Simulation summary

[GGA-PBE] ZrTi₂N₃ (zirconium titanium nitride) (Immm, No. 71): ΔEf = -1.70 eV per atom
[PET-OMat-S+D3(BJ) (machine-learned potential)] HgCd₂S₂Se (P3m1, No. 156), In atom occupying a Hg lattice site (In_Hg), 1 in 4: substitution energy E_sub = -0.70 eV
[rev-vdW-DF2] SnMgO₂ (tin magnesium oxide) (Aem2, No. 39), freestanding sheet, 2 layers: average nearest-neighbor distance = 2.068 Å, out-of-plane distance between the outermost atoms = 17.50 Å, mean interlayer distance = 10.44 Å
[HSE06] MgO (magnesia) (R3̄m, No. 166), neutral Mg vacancy defect (Vac_Mg), under -2.4% of biaxial strain in the (111) plane, 32-atom cell: calculated widest DOS gap near the Fermi level EF = 6.081 eV, calculated highest occupied to lowest unoccupied eigenvalue gap = 0.000 eV, net spin magnetisation per cell = 1.995 Bohr magnetons, maximum local spin moment = 0.203 Bohr magnetons [experiment: undoped MgO (Fm-3m): band gap = 7.83 eV]
[LDA] TiNi martensite, Ag atom occupying a Ni lattice site (Ag_Ni), under -1.5% of biaxial strain in the (010) plane, 25% Ag: DOS within ~0.4 eV of EF = 1.116 states/eV per atom
[GGA-PBE] PbSe (lead(II) selenide) (Cmcm, No. 63), freestanding sheet, 1 layer: EA = 3.18 eV [experiment: PbSe (Fm-3m): electron affinity = 4.2 eV]
[LDA] Y-Ga compound YGa₂ (P6/mmm, No. 191), neutral Ga vacancy defect (Vac_Ga), 24-atom cell: DOS within ~0.4 eV of EF = 0.558 states/eV per atom
[r²SCAN] 2H-SnS2 (P-3m1), sheet, 4 layers: EA = 5.38 eV [experiment: SnS2 (P-3m1): electron affinity = 4.2 eV]
[GGA-PBE] Al₆AsPN₄ (Cm, No. 8): mean nearest-neighbour (NN) distance of phosphorus for a coordination number of 4 = 2.370 Å, mean nearest-neighbour (NN) distance of arsenic for a coordination number of 4 = 2.444 Å
[r²SCAN] Ti₆CN₅ (P2/m, No. 10), vanadium atom occupying a Ti lattice site (site 1 of 4), 8.33% V: unit cell dimension a = 5.205 Å, b-axis length = 2.997 Å, c-axis length = 7.345 Å, ⟨dNN⟩ (dopant site, 6-fold coordination) = 2.119 Å, change in average atomic volume = -0.812 %
[GGA-PBE] Ru-Ir compound RuIr (P4/mmm, No. 123), (1 1 0) slab, 9.5 Å film: workfunction = 4.85 eV
[SCAN] PtPdSi₂ (platinum palladium silicide) (Pmc2₁, No. 26): DOS within ~0.4 eV of EF = 0.243 states/eV per atom
[r2SCAN+rVV10] Ga₆AsP₂Sb₃ (P31m, No. 157) (remark: doubtful: it includes the strain energy of another functional's geometry): energy of mixing ΔE_mix (reference states: Ga₂AsSb and Ga₂PSb, both in space group P3m1) = -1.489 meV per atom
[r²SCAN] Ca₂Cl₃Br (P6̄m2, No. 187), (112̄0) slab, 7.1 Å film: EA = 1.76 eV
[GGA-PBE] Pb₂ZrTiO₆ (PZT 50/50) (I4mm, No. 107), Ga atom occupying a Pb lattice site (Ga_Pb), 1 in 6: unit cell dimension a = 5.565 Å, c-axis length = 9.524 Å, ⟨dNN⟩ (dopant site, 4-fold coordination) = 2.134 Å, change in average atomic volume = 1.292 %
[GGA-PBEsol] Co-Hf compound CoHf, (110) thin film, about 9 Å thick, with Al for the outermost Hf: calculated band gap = 0.00 eV
[LDA] W3MoS4O4 (Cm) (remark: doubtful: it includes the strain energy of another functional's geometry): ΔEf = -1.69 eV per atom
[LDA] Mg₂Hf₃O₈ (magnesium hafnium oxide) (P6₃mc, No. 186), In atom occupying a Mg lattice site (In_Mg) (4-fold site), 1 in 4 (remark: doubtful): net spin magnetisation per cell = 0.001 Bohr magnetons, maximum local spin moment = 0.000 Bohr magnetons
[r²SCAN] Cu-Sn compound CuSn₄ (Ccce, No. 68): ΔEf = 0.13 eV per atom
[MS2] low cristobalite (silicon dioxide) (remark: doubtful: it includes the strain energy of another functional's geometry): ΔEf = -2.92 eV per atom [experiment: formation enthalpy = -909.5 kJ/mol, or -3.142 eV/atom (α-cristobalite, 298 K)]
[optB88-vdW] BiSbSeTe2 (P2/m), sheet, 1 layer (remark: doubtful: it includes the strain energy of another functional's geometry): ΔEf = -0.19 eV per atom
[PBE+D3(BJ)] α-quartz germania, (0001) slab, 9.4 Å film: ionization potential = 7.92 eV
[GGA-PBEsol] Mg-Bi compound Mg₃Bi (Pm3̄m, No. 221), (1 1 1) slab, 7.9 Å film: average nearest-neighbor distance = 3.177 Å, slab thickness d between the centres of the outermost atoms = 5.336 Å, smallest interatomic separation = 3.153 Å
[GGA-PBEsol] Nb₄TiCN₄ (C2/m, No. 12): unit cell dimension a = 10.25 Å, b-axis length = 3.081 Å, c-axis length = 7.564 Å
[GGA-PBEsol] alpha-cristobalite-like carbon dioxide, (1 0 0) slab, 8.2 Å film: ionization potential = 9.33 eV
[WC] Cu-In-Al compound Cu₂InAl₃ (Fmm2, No. 42), (1 1 0) slab, 8.6 Å film (remark: doubtful: it includes the strain energy of another functional's geometry): E_surf = 1.16 J m-2
[HSE06] Bi4Te2Se (R-3m), (11-20) surface, 11.0 Å film: workfunction = 4.22 eV
[HSE06@PBE] SnSi₂ (tin silicide) (Imm2, No. 44), (0 1 0) slab, 6.2 Å film, hydrogen-capped: EA = 3.45 eV
[r²SCAN] Mo (molybdenum) (Im3̄m, No. 229), neutral N interstitial defect (Nᵢ), 32-atom cell, from the pure elements: formation energy E_f = 0.61 eV
[GGA-PBE] ScInN₂ (scandium indium nitride) (C2/m, No. 12), (1 0 0) slab, 6.8 Å film: calculated lowest direct band-gap energy E_dir = 2.021 eV
[GGA-PBE] LiNbO3-type lithium osmate (R3c, No. 161), (112̄0) slab, 7.6 Å film: workfunction = 5.20 eV
[PW91] HfPtGe2 (Pmn21): DOS within ~0.2 eV of EF = 0.366 states/eV per atom